Relaxed structures from a DFT study of interstitial H near the interface of Al2SiO5 on GaN(0001)

They can include metastable forms and reference structures, such as a clean host or a free molecule. Learned potentials proposed many of the starting structures, and made any amorphous part.

A periodic cell (Al30Ga75H5N75O76Si15, net moment 1 μB), relaxed in r2SCAN:
276
Lattice="11.4785 0 0 -0.4415 11.47 0 0.5053 -0.5656 23.5528" pbc="T T T"
N 3.594 0.933 0.022
N 7.248 8.617 0.031
N 1.003 10.144 0.036
N 0.474 1.673 0.051
N 2.711 3.969 0.078
N 8.086 5.563 0.064
N 10.292 7.856 0.055
N 9.39 10.884 0.068
Ga 8.468 0.739 0.488
Ga 5.389 1.503 0.494
Ga 7.585 3.745 0.544
Ga 3.647 7.544 0.539
Ga 10.693 3.01 0.644
Ga 4.516 4.527 0.585
Ga 1.431 5.303 0.631
Ga 9.884 6.018 0.608
Ga 6.708 6.839 0.621
Ga 5.859 9.841 0.56
Ga 2.825 10.563 0.591
Ga 2.248 2.199 0.684
Ga 0.593 8.341 0.654
Ga 8.945 9.093 0.714
Ga -0.323 11.389 0.711
N 8.472 0.698 2.469
N 5.397 1.455 2.472
N 7.599 3.749 2.507
N 4.512 4.506 2.549
N 3.619 7.568 2.53
N 5.849 9.889 2.523
N 2.294 2.199 2.607
N 10.691 2.986 2.587
N 1.431 5.3 2.578
N 9.828 6.047 2.563
N 6.725 6.818 2.575
N 0.565 8.34 2.585
N 8.949 9.108 2.63
N 2.76 10.625 2.551
N -0.343 11.386 2.628
Ga 6.716 0.195 3.163
Ga 3.644 0.932 3.195
Ga 0.53 1.707 3.247
Ga 8.91 2.475 3.169
Ga 5.834 3.236 3.161
Ga 2.752 4.002 3.195
Ga 11.144 4.774 3.21
Ga 8.047 5.534 3.177
Ga 4.947 6.297 3.171
Ga 1.886 7.069 3.23
Ga 10.276 7.825 3.227
Ga 7.158 8.602 3.2
Ga 4.081 9.347 3.177
Ga 1.005 10.122 3.234
Ga 9.352 10.907 3.218
N 6.714 0.189 5.124
N 8.917 2.469 5.123
N 5.826 3.236 5.118
N 2.737 3.993 5.149
N 8.041 5.531 5.133
N 4.938 6.296 5.128
N 7.15 8.601 5.15
N 4.065 9.355 5.14
N 3.624 0.937 5.153
N 0.534 1.7 5.191
N 11.138 4.764 5.152
N 1.864 7.067 5.172
N 10.264 7.837 5.171
N 0.984 10.127 5.18
N 9.36 10.9 5.162
Ga 11.568 -0.084 5.828
Ga 8.475 0.696 5.79
Ga 5.385 1.46 5.776
Ga 2.305 2.216 5.814
Ga 10.681 2.982 5.781
Ga 7.59 3.742 5.76
Ga 4.501 4.516 5.772
Ga 1.426 5.277 5.792
Ga 9.812 6.043 5.77
Ga 6.7 6.808 5.76
Ga 3.634 7.573 5.8
Ga 0.554 8.347 5.824
Ga 8.918 9.108 5.785
Ga 5.821 9.873 5.786
Ga 2.75 10.624 5.821
N 8.48 0.692 7.739
N 5.367 1.464 7.723
N 10.681 2.977 7.727
N 7.584 3.736 7.711
N 4.481 4.516 7.725
N 1.421 5.279 7.734
N 9.818 6.044 7.709
N 6.685 6.806 7.708
N 3.622 7.565 7.746
N 8.915 9.104 7.734
N 5.808 9.873 7.739
N 11.556 -0.093 7.791
N 2.291 2.211 7.783
N 0.561 8.361 7.774
N 2.735 10.619 7.786
Ga 6.7 0.199 8.345
Ga 11.141 4.76 8.35
Ga 8.034 5.542 8.29
Ga 10.262 7.837 8.345
Ga 3.624 0.927 8.413
Ga 0.506 1.701 8.396
Ga 8.921 2.479 8.369
Ga 5.802 3.252 8.353
Ga 2.727 4.015 8.407
Ga 4.925 6.286 8.398
Ga 1.867 7.052 8.408
Ga 7.141 8.588 8.351
Ga 4.052 9.327 8.431
Ga 9.336 10.873 8.42
Ga 0.977 10.139 8.475
N 8.047 5.559 10.211
N 6.689 0.224 10.272
N 8.923 2.495 10.329
N 5.785 3.267 10.299
N 11.142 4.75 10.286
N 1.856 7.037 10.344
N 10.289 7.837 10.272
N 7.127 8.578 10.289
N 3.618 0.917 10.386
N 0.479 1.696 10.357
N 2.7 4.016 10.378
N 4.913 6.264 10.357
N 4.047 9.289 10.387
N 9.292 10.865 10.398
N 0.962 10.17 10.492
Ga 7.572 3.805 10.82
Ga 9.823 6.057 10.801
Ga 5.383 1.47 10.934
Ga 2.261 2.209 10.89
Ga 6.694 6.789 10.867
Ga 5.823 9.879 10.898
Ga 11.47 -0.06 11.05
Ga 8.422 0.717 10.954
Ga 10.675 3.017 10.988
Ga 4.468 4.511 11.034
Ga 1.368 5.29 11.041
Ga 0.554 8.322 10.958
Ga 8.895 9.023 10.995
Ga 3.599 7.508 11.125
Ga 2.796 10.59 11.117
H 9.019 8.682 12.479
O 9.781 5.783 12.619
O 6 10.306 12.617
O 7.524 3.862 12.672
O 6.825 6.453 12.662
O 8.331 1.077 12.833
O 5.449 1.815 12.802
O 2.212 2.087 12.753
O 0.923 8.18 12.771
O 11.076 0.365 12.906
O 11.057 3.148 12.873
O 4.143 4.156 12.902
O 1.044 5.416 12.933
O 3.491 7.013 12.893
O 3.299 10.435 12.883
Al 7.11 2.279 13.379
Al 8.208 5.466 13.414
Al 0.583 1.796 13.514
Al 3.848 2.238 13.595
Al 10.92 4.799 13.639
Al 2.059 6.615 13.801
Al 9.498 0.161 13.877
O 8.131 10.07 14.031
Si 6.451 10.07 14.106
Si 0.534 8.818 14.208
Al 6.346 7.035 14.285
Si 4.259 4.771 14.425
O 1.323 10.209 14.446
Si 2.859 10.794 14.376
O 9.157 4.442 14.546
O 10.475 8.909 14.5
O 3.448 0.894 14.646
O 8.121 6.978 14.633
O 5.955 8.644 14.669
O 5.559 5.582 14.838
Al 8.827 8.601 14.871
O 7.157 2.504 15.058
O 4.091 3.254 15.12
O 2.946 5.516 15.104
O 1.131 7.545 15.11
O 6.474 -0.259 15.152
O 0.763 1.729 15.196
O 11.206 5.233 15.429
O 9.698 0.723 15.461
O 3.554 10.275 15.841
Si 9.578 4.769 16.086
O 8.61 9.183 16.45
Si 6.659 2.351 16.521
Al 11.551 6.722 16.486
Al 1.051 0.787 16.555
Al 5.16 11.057 16.636
Al 3.552 2.437 16.725
O 5.285 1.531 16.813
O 10.088 3.297 16.788
O 1.846 3.501 16.927
H 7.469 4.427 16.861
Al 2.8 5.083 16.949
O 0.768 10.551 16.876
Al 9.524 1.451 16.966
O 9.705 6.219 16.965
O 6.586 3.903 17.153
O 2.677 0.976 17.288
O 1.491 6.185 17.446
Al 2.656 10.645 17.395
O 7.774 1.628 17.497
O 11.196 8.135 17.488
Al 0.247 3.265 17.561
O 4.048 3.911 17.72
O 3.911 6.64 17.685
O 6.724 6.747 17.736
O 6.526 10.153 17.745
O 11.32 1.39 17.849
Si 8.143 9.719 17.845
Si 0.41 9.43 18.012
O 9.355 -0.272 18.243
Al 8.46 6.771 18.233
O 2.052 9.082 18.231
O 4.214 10.827 18.211
Si 5.332 6.922 18.521
Al 2.419 7.341 18.453
Al 5.533 4.11 18.633
O 8.401 8.47 18.864
O 11.316 4.12 19.023
Al 10.75 0.184 19.229
Al 5.448 10.088 19.217
O 11.261 10.239 19.225
O 8.827 5.302 19.255
O 4.994 8.327 19.269
Al 7.56 1.728 19.376
O 9.181 2.538 19.409
O 6.229 2.832 19.576
Si 9.796 4.088 19.599
O 5.374 5.608 19.559
O 7.094 0.092 19.964
O 2.088 6.975 20.059
O 10.696 0.917 20.894
O 5.358 10.036 21.082
O 10.18 3.81 21.228
O 1.769 -0.359 21.304
O 7.682 2.004 21.321
O 1.437 2.578 21.304
O 2.348 4.735 21.311
O 9.403 7.307 21.286
O 6.366 7.507 21.343
O 8.053 9.871 21.345
O 4.637 2.638 21.379
O 0.247 8.655 21.444
O 2.943 9.055 21.363
Al 9.461 2.159 21.52
Si 6.264 2.949 21.532
O 6.708 4.491 21.48
Al 5.68 5.889 21.52
O 0.297 6.028 21.466
Si 2.436 6.364 21.499
O 4.067 6.694 21.51
Al 4.62 8.45 21.535
Si 6.763 10.81 21.478
Al 0.487 4.241 21.593
Al 0.843 0.999 21.746
Al 7.946 8.15 21.676
Al 3.071 3.211 21.785
Si 10.887 7.322 21.849
Si 1.533 9.602 21.813
H 4.046 0.358 22.555
H 8.553 5.016 22.596
H 9.9 10.241 22.601
N 7.186 -0.326 23.248
N 9.476 1.949 23.416
N 6.325 2.702 23.41
N 2.325 6.53 23.371
N 11.702 4.178 23.516
N 5.487 5.724 23.528
N 4.64 8.748 23.495

A periodic cell (Al30Ga75H5N75O76Si15, net moment 1 μB), relaxed in r2SCAN:
276
Lattice="11.4785 0 0 -0.4415 11.47 0 0.5053 -0.5656 23.5528" pbc="T T T"
N 3.582 0.925 0.018
N 10.273 7.843 0.047
N 7.23 8.604 0.037
N 0.988 10.133 0.028
N 0.464 1.663 0.059
N 2.69 3.963 0.077
N 8.068 5.55 0.065
N 9.376 10.87 0.071
Ga 8.451 0.716 0.511
Ga 5.379 1.494 0.49
Ga 3.63 7.533 0.542
Ga 7.564 3.737 0.562
Ga 4.501 4.517 0.577
Ga 1.409 5.295 0.628
Ga 9.868 6.004 0.61
Ga 6.691 6.824 0.625
Ga 0.576 8.329 0.649
Ga 5.842 9.832 0.566
Ga 2.809 10.557 0.592
Ga 2.241 2.192 0.69
Ga 10.687 3.003 0.662
Ga 8.931 9.079 0.721
Ga -0.337 11.377 0.718
N 8.465 0.687 2.483
N 5.392 1.448 2.467
N 7.591 3.743 2.518
N 4.506 4.499 2.543
N 3.61 7.561 2.528
N 5.841 9.882 2.525
N 2.751 10.619 2.549
N 2.287 2.193 2.611
N 10.685 2.981 2.599
N 1.42 5.295 2.575
N 9.82 6.039 2.563
N 6.718 6.81 2.576
N 0.555 8.332 2.58
N 8.942 9.099 2.634
N -0.351 11.378 2.632
Ga 6.708 0.189 3.17
Ga 3.641 0.926 3.194
Ga 8.904 2.467 3.18
Ga 5.826 3.228 3.165
Ga 2.745 3.999 3.194
Ga 11.137 4.77 3.22
Ga 8.041 5.528 3.186
Ga 4.941 6.289 3.173
Ga 1.877 7.062 3.231
Ga 10.269 7.815 3.232
Ga 7.151 8.594 3.207
Ga 4.074 9.341 3.176
Ga 0.998 10.114 3.236
Ga 9.345 10.896 3.229
Ga 0.524 1.699 3.254
N 6.716 0.186 5.132
N 8.919 2.466 5.137
N 5.83 3.232 5.123
N 8.045 5.527 5.144
N 4.943 6.292 5.131
N 4.067 9.353 5.139
N 3.628 0.933 5.153
N 0.533 1.697 5.199
N 2.739 3.992 5.153
N 11.138 4.763 5.166
N 1.864 7.065 5.176
N 10.264 7.83 5.179
N 7.153 8.596 5.159
N 0.984 10.122 5.184
N 9.36 10.892 5.174
Ga 11.569 -0.089 5.833
Ga 8.478 0.691 5.797
Ga 5.387 1.457 5.779
Ga 2.307 2.21 5.808
Ga 10.682 2.979 5.792
Ga 7.593 3.74 5.769
Ga 4.507 4.511 5.77
Ga 1.428 5.275 5.795
Ga 9.813 6.04 5.784
Ga 6.705 6.802 5.768
Ga 3.639 7.572 5.79
Ga 0.551 8.344 5.828
Ga 8.922 9.101 5.796
Ga 5.824 9.87 5.786
Ga 2.751 10.622 5.817
N 5.376 1.468 7.734
N 10.688 2.982 7.749
N 7.595 3.739 7.73
N 4.499 4.514 7.727
N 1.43 5.282 7.749
N 9.824 6.044 7.735
N 6.7 6.802 7.724
N 3.639 7.571 7.739
N 5.819 9.876 7.745
N 11.559 -0.093 7.803
N 8.491 0.692 7.755
N 2.297 2.207 7.782
N 0.562 8.361 7.787
N 8.928 9.098 7.755
N 2.741 10.62 7.787
Ga 6.709 0.201 8.345
Ga 8.044 5.538 8.314
Ga 3.632 0.927 8.407
Ga 0.516 1.699 8.394
Ga 8.927 2.479 8.378
Ga 5.818 3.252 8.365
Ga 2.747 4.006 8.382
Ga 11.147 4.764 8.359
Ga 4.936 6.287 8.388
Ga 1.888 7.066 8.387
Ga 10.27 7.832 8.37
Ga 7.15 8.589 8.352
Ga 4.063 9.334 8.423
Ga 9.344 10.869 8.431
Ga 0.985 10.142 8.474
N 6.702 0.234 10.28
N 5.813 3.27 10.329
N 11.163 4.762 10.328
N 8.063 5.553 10.257
N 1.902 7.064 10.33
N 10.306 7.819 10.321
N 7.14 8.58 10.296
N 3.628 0.923 10.389
N 0.492 1.694 10.37
N 8.937 2.498 10.356
N 2.737 4.006 10.357
N 4.928 6.266 10.352
N 4.066 9.308 10.384
N 9.302 10.857 10.427
N 0.976 10.174 10.505
Ga 9.825 6.047 10.847
Ga 5.388 1.471 10.931
Ga 2.276 2.21 10.88
Ga 7.592 3.8 10.868
Ga 1.441 5.308 10.938
Ga 6.699 6.798 10.863
Ga 0.587 8.328 10.947
Ga 5.839 9.889 10.888
Ga 8.433 0.716 10.96
Ga 10.692 3.008 10.975
Ga 4.491 4.517 11.027
Ga 8.9 9.018 11.015
Ga 11.482 -0.063 11.057
Ga 3.646 7.536 11.112
Ga 2.811 10.6 11.114
H 8.967 8.616 12.495
O 6.004 10.314 12.614
O 9.771 5.67 12.725
O 6.799 6.46 12.668
O 5.427 1.819 12.825
O 2.209 2.125 12.755
O 7.563 3.849 12.753
O 0.996 8.184 12.773
O 11.07 0.393 12.926
O 8.318 1.095 12.852
O 11.079 3.177 12.909
O 4.154 4.185 12.908
O 1.214 5.481 12.858
O 3.61 7.114 12.912
O 3.311 10.485 12.89
Al 7.067 2.241 13.39
Al 11.172 4.862 13.44
Al 0.6 1.796 13.522
Al 8.147 5.509 13.455
Al 3.83 2.275 13.597
Al 2.164 6.711 13.772
Al 9.502 0.211 13.892
O 8.148 10.119 14.015
Si 6.464 10.113 14.1
Si 0.56 8.844 14.186
Al 6.316 7.09 14.279
Si 4.27 4.799 14.431
O 1.324 10.239 14.439
Si 2.862 10.836 14.376
O 10.498 8.876 14.471
O 8.117 7.044 14.6
O 3.421 0.937 14.663
O 5.974 8.701 14.7
O 5.567 5.618 14.842
Al 8.833 8.647 14.831
O 8.591 4.535 14.99
O 6.492 -0.199 15.131
O 7.201 2.573 15.094
O 4.091 3.285 15.124
H 7.978 3.651 15.09
O 2.95 5.549 15.092
O 1.169 7.573 15.097
O 0.751 1.733 15.201
O 11.103 5.302 15.21
O 9.666 0.798 15.477
O 3.56 10.309 15.831
Si 9.764 4.813 16.07
Al 0.108 6.809 16.429
O 8.644 9.244 16.41
Al 5.618 -0.373 16.624
Al 1.054 0.815 16.568
Si 6.643 2.429 16.602
Al 3.577 2.429 16.716
O 5.279 1.534 16.758
O 10.104 3.407 16.802
O 1.781 3.53 16.919
O 0.766 10.575 16.872
Al 2.79 5.075 16.954
O 9.678 6.165 16.962
Al 9.465 1.298 17.069
O 6.606 3.889 17.223
O 2.674 0.995 17.305
O 1.454 6.194 17.406
O 11.157 8.169 17.426
Al 2.664 10.658 17.392
O 7.723 1.558 17.503
Al 0.238 3.24 17.649
O 4.004 3.893 17.734
O 3.881 6.613 17.674
O 6.71 6.777 17.719
O 6.534 10.139 17.731
Si 8.141 9.697 17.82
O 11.297 1.392 17.862
Si 0.4 9.441 17.989
O 9.367 -0.279 18.232
O 2.036 9.073 18.199
O 4.226 10.839 18.197
Al 8.415 6.738 18.26
Si 5.315 6.904 18.505
Al 2.41 7.335 18.451
Al 5.546 4.086 18.601
O 8.43 8.452 18.82
O 11.311 4.1 19.098
O 8.82 5.28 19.247
O 4.961 8.319 19.226
Al 5.444 10.071 19.204
O 11.245 10.22 19.213
Al 10.746 0.168 19.271
O 9.172 2.518 19.306
Al 7.54 1.729 19.394
O 5.37 5.594 19.534
O 6.189 2.807 19.615
Si 9.761 4.05 19.612
O 7.096 0.079 19.961
O 2.052 6.952 20.046
O 10.671 0.907 20.914
O 5.346 10.018 21.062
O 10.12 3.765 21.237
O 1.731 -0.377 21.289
O 7.695 2.015 21.303
O 1.413 2.563 21.294
O 2.321 4.724 21.298
O 9.374 7.3 21.275
O 6.346 7.502 21.325
O 2.92 9.045 21.343
O 8.039 9.846 21.326
O 4.61 2.628 21.398
O 0.242 6.002 21.443
O 0.229 8.633 21.434
Si 6.241 2.945 21.515
O 6.694 4.487 21.472
Al 5.664 5.881 21.511
Si 2.424 6.351 21.49
O 4.05 6.686 21.483
Al 4.597 8.444 21.545
Si 6.753 10.789 21.473
Al 9.445 2.125 21.599
Al 0.454 4.224 21.573
Al 7.923 8.133 21.698
Al 0.834 0.99 21.764
Al 3.046 3.204 21.787
Si 10.859 7.304 21.843
Si 1.51 9.586 21.809
H 4.035 0.358 22.55
H 8.531 4.997 22.597
H 9.884 10.228 22.604
N 7.174 -0.339 23.236
N 6.315 2.692 23.397
N 2.306 6.522 23.353
N 9.462 1.929 23.459
N 11.682 4.163 23.503
N 5.468 5.718 23.516
N 4.623 8.738 23.489

A periodic cell (Al30Ga75H5N75O76Si15, charge -1), relaxed in r2SCAN:
276
Lattice="11.4785 0 0 -0.4415 11.47 0 0.5053 -0.5656 23.5528" pbc="T T T"
N 3.617 0.92 0.023
N 0.501 1.656 0.032
N 8.12 5.558 0.047
N 1.02 10.134 0.039
N 9.406 10.881 0.049
N 2.734 3.959 0.092
N 10.316 7.851 0.062
Ga 8.491 0.758 0.431
Ga 5.414 1.493 0.487
Ga 7.625 3.733 0.507
Ga 3.668 7.522 0.536
Ga 5.884 9.827 0.535
Ga 10.721 2.994 0.622
Ga 4.553 4.502 0.572
Ga 1.458 5.296 0.636
Ga 9.907 6.014 0.606
Ga 6.734 6.835 0.597
Ga 2.848 10.548 0.582
Ga 2.267 2.186 0.676
Ga 0.617 8.333 0.661
Ga 8.953 9.09 0.689
Ga -0.307 11.383 0.7
N 8.49 0.708 2.438
N 5.414 1.453 2.472
N 7.623 3.75 2.49
N 4.535 4.501 2.549
N 3.638 7.565 2.536
N 5.869 9.888 2.512
N 2.778 10.625 2.549
N 2.312 2.196 2.606
N 10.712 2.986 2.575
N 1.449 5.298 2.584
N 9.847 6.048 2.562
N 6.746 6.819 2.563
N 0.582 8.342 2.593
N 8.963 9.113 2.615
N -0.327 11.388 2.621
Ga 6.738 0.197 3.146
Ga 3.663 0.932 3.192
Ga 0.547 1.709 3.24
Ga 8.93 2.477 3.154
Ga 5.859 3.235 3.151
Ga 2.774 3.999 3.189
Ga 11.161 4.771 3.204
Ga 8.063 5.533 3.165
Ga 4.969 6.293 3.162
Ga 1.905 7.069 3.23
Ga 10.289 7.831 3.217
Ga 7.174 8.604 3.187
Ga 4.101 9.348 3.167
Ga 1.023 10.128 3.229
Ga 9.363 10.915 3.197
N 6.728 0.2 5.118
N 8.931 2.479 5.116
N 5.842 3.244 5.117
N 2.753 4 5.149
N 8.053 5.539 5.127
N 4.953 6.303 5.127
N 7.161 8.611 5.143
N 4.077 9.368 5.137
N 9.37 10.915 5.149
N 3.638 0.948 5.155
N 0.548 1.712 5.187
N 11.152 4.772 5.15
N 1.877 7.076 5.174
N 10.274 7.848 5.166
N 0.998 10.142 5.178
Ga 11.578 -0.07 5.822
Ga 8.486 0.709 5.787
Ga 5.399 1.47 5.778
Ga 2.317 2.226 5.817
Ga 10.692 2.99 5.78
Ga 7.604 3.75 5.758
Ga 4.517 4.523 5.773
Ga 1.442 5.285 5.788
Ga 9.824 6.052 5.76
Ga 6.714 6.817 5.756
Ga 3.649 7.584 5.794
Ga 0.566 8.361 5.815
Ga 8.928 9.126 5.773
Ga 5.833 9.886 5.78
Ga 2.763 10.638 5.822
N 8.485 0.713 7.742
N 5.372 1.484 7.732
N 10.688 2.992 7.73
N 7.592 3.751 7.713
N 4.492 4.53 7.731
N 1.433 5.294 7.731
N 9.826 6.059 7.699
N 6.695 6.823 7.709
N 3.632 7.587 7.743
N 8.92 9.134 7.722
N 5.814 9.896 7.738
N 11.562 -0.067 7.787
N 2.296 2.23 7.79
N 0.569 8.386 7.764
N 2.744 10.646 7.791
Ga 11.152 4.776 8.346
Ga 8.044 5.554 8.29
Ga 10.264 7.859 8.319
Ga 7.15 8.612 8.344
Ga 6.705 0.22 8.355
Ga 3.628 0.954 8.433
Ga 0.514 1.721 8.411
Ga 8.929 2.499 8.38
Ga 5.813 3.269 8.371
Ga 2.736 4.031 8.419
Ga 4.931 6.304 8.398
Ga 1.873 7.073 8.397
Ga 4.058 9.351 8.435
Ga 9.346 10.901 8.424
Ga 0.982 10.167 8.472
N 8.055 5.574 10.211
N 10.276 7.868 10.235
N 6.687 0.251 10.285
N 8.929 2.521 10.343
N 5.795 3.289 10.323
N 11.155 4.771 10.279
N 1.851 7.072 10.326
N 7.136 8.61 10.282
N 3.611 0.959 10.413
N 0.481 1.726 10.376
N 2.706 4.042 10.391
N 4.91 6.291 10.358
N 4.045 9.324 10.393
N 9.304 10.907 10.402
N 0.962 10.213 10.481
Ga 9.841 6.088 10.779
Ga 6.699 6.818 10.843
Ga 2.249 2.247 10.943
Ga 7.58 3.826 10.854
Ga 0.536 8.36 10.923
Ga 5.825 9.901 10.906
Ga 8.422 0.746 10.968
Ga 5.382 1.494 10.97
Ga 10.681 3.05 11.011
Ga 1.376 5.33 11.04
Ga 8.905 9.058 10.988
Ga 11.477 -0.023 11.085
Ga 4.472 4.537 11.053
Ga 3.586 7.541 11.121
Ga 2.79 10.622 11.13
H 9.078 8.794 12.477
O 9.84 5.841 12.591
O 6.853 6.487 12.63
O 6.004 10.304 12.628
O 7.562 3.876 12.713
O 0.791 8.238 12.715
O 8.316 1.074 12.848
O 5.438 1.822 12.845
O 2.16 2.15 12.819
O 11.044 3.183 12.9
O 4.15 4.172 12.915
O 1.084 5.431 12.924
O 3.461 7.083 12.885
O 3.289 10.544 12.901
O 11.082 0.4 12.969
Al 7.109 2.292 13.439
Al 8.255 5.54 13.373
Al 0.534 1.855 13.623
Al 3.829 2.24 13.646
Al 10.967 4.838 13.673
Al 9.459 0.119 13.889
Al 2.13 6.541 13.863
Si 6.409 10.038 14.129
O 8.092 10.025 14.084
Si 0.484 8.789 14.187
Al 6.356 7.037 14.264
O 1.294 10.169 14.429
Si 2.792 10.821 14.398
O 9.282 4.612 14.512
Si 4.348 4.739 14.453
O 8.119 7.012 14.611
O 10.446 8.932 14.568
O 3.265 0.933 14.689
O 5.877 8.613 14.654
O 5.663 5.545 14.798
O 1.082 7.483 15.047
Al 8.815 8.606 14.971
O 7.163 2.476 15.121
O 4.196 3.237 15.144
O 3.072 5.545 15.117
O 6.43 -0.31 15.182
O 0.521 1.951 15.388
O 9.636 0.642 15.473
O 11.551 5.014 15.452
O 3.498 10.305 15.844
Si 9.121 4.727 16.112
H 7.729 4.835 16.434
Al 0.089 6.609 16.472
Si 6.569 2.34 16.58
O 9.808 3.285 16.601
Al 0.23 3.607 16.64
O 8.542 9.065 16.576
Al 0.89 0.812 16.69
O 1.984 3.532 16.656
Al 5.11 11.031 16.671
O 5.208 1.429 16.79
Al 3.5 2.431 16.771
O 9.721 6.129 16.815
O 0.717 10.54 16.844
Al 9.451 1.508 16.911
Al 2.871 5.069 16.994
O 2.559 0.988 17.336
O 6.375 3.754 17.256
O 1.542 6.182 17.427
O 11.175 8.06 17.423
Al 2.576 10.666 17.394
O 7.711 1.525 17.508
O 3.943 6.586 17.688
O 6.712 6.714 17.742
O 11.035 1.146 17.816
O 6.425 10.013 17.803
O 3.916 3.832 17.921
Si 0.367 9.372 17.951
Si 8.043 9.574 17.985
Al 8.46 6.669 18.19
O 2.016 9.05 18.174
O 4.128 10.79 18.237
O 11.324 4.017 18.42
Al 2.454 7.336 18.437
O 8.713 10.97 18.528
Si 5.343 6.86 18.554
Al 5.479 4.007 18.693
O 8.34 8.294 18.973
O 8.947 5.199 19.114
Al 10.647 0.052 19.219
Al 5.344 10.043 19.25
O 11.233 10.143 19.194
Si 9.978 3.977 19.298
O 4.926 8.254 19.321
Al 7.575 1.672 19.361
O 9.207 2.474 19.357
O 5.383 5.551 19.594
O 6.258 2.789 19.679
O 6.961 0.103 20.001
O 2.125 6.947 20.039
O 10.729 0.857 20.876
O 10.429 3.759 20.952
O 5.339 9.978 21.109
O 1.812 -0.388 21.288
O 7.767 1.981 21.321
O 1.496 2.55 21.324
O 2.376 4.717 21.325
O 9.435 7.247 21.301
O 6.375 7.462 21.341
O 8.032 9.859 21.316
Al 9.545 2.181 21.39
O 4.675 2.633 21.426
O 2.944 8.987 21.383
Si 6.324 2.921 21.493
O 6.763 4.473 21.513
Al 5.696 5.843 21.514
O 0.385 6.037 21.495
Si 2.431 6.354 21.497
O 4.073 6.645 21.541
Al 4.631 8.385 21.526
O 0.248 8.652 21.452
Si 6.737 10.791 21.466
Al 0.566 4.223 21.617
Al 7.966 8.124 21.588
Al 0.87 0.971 21.706
Al 3.111 3.194 21.793
Si 1.548 9.579 21.813
Si 10.917 7.305 21.858
H 4.069 0.353 22.555
H 8.573 5.024 22.578
H 9.931 10.238 22.583
N 7.198 -0.342 23.24
N 9.528 1.971 23.352
N 6.368 2.678 23.408
N 2.344 6.518 23.392
N 11.721 4.171 23.514
N 5.511 5.703 23.537
N 7.775 8.041 23.544
N 4.658 8.723 23.5
